Computed values

Compound	System	Functional	Remark	Result
low-density amorphous InGaZnO4 (5.53 g/cm³)	H atom (neighbours Zn at 1.61 Å (which has 3 O), In at 2.13 Å (4 O); nearest O at 2.50 and 2.81 Å) at an O vacancy with one H 2.6 Å away (charge 0; as H on metal; the missing O was bonded to 1 Ga and 3 Zn; the metals nearest to the vacant site are Ga at 2.0 Å, Zn at 2.3 Å, Zn at 2.6 Å, Zn at 2.8 Å and Zn at 3.3 Å)	HSE06 on r²SCAN geometries	not checked against measurements; a learned potential made the glass; the structure isn't a minimum in HSE06; it may ionize in a larger cell; this form is never the stable one in HSE06	¹H isotropic hyperfine coupling constant 18.7 MHz; ¹H hyperfine coupling tensor principal component (smallest in magnitude) 17.1 MHz; ¹H hyperfine coupling tensor principal component (intermediate in magnitude) 17.2 MHz; ¹H A-tensor principal value (largest by absolute value) 21.9 MHz
Ga2O3 with an amorphous structure	H that isn't a hydroxyl's at an O vacancy holding one H (charge 0; with one electron trapped on metals)	r2SCAN	not checked against measurements; a learned potential made the glass; such forms are almost never the stable ones; some sites may ionize in a larger cell	site-averaged isotropic hyperfine constant of ¹H (33 sites) 67 MHz; lowest ¹H Fermi contact hyperfine coupling among 33 sites -35 MHz; isotropic part of the ¹H hyperfine tensor (highest value among 33 sites) 319 MHz; SD (1σ) of ¹H a_iso over 33 sites 82 MHz; a_iso(¹H), mean of 11 sites with 1 Ga bonded 88 MHz; a_iso(¹H), mean of 19 sites with 2 Ga bonded 51 MHz